r²SCAN run on tetragonal Ru3ScLu4 [P4/mmm, #123] finished: net spin moment = 0.00 Bohr magnetons per atom
r²SCAN+rVV10 run on monoclinic BiNaO2 [C2/c, #15] finished: net spin moment = 0.00 Bohr magnetons per atom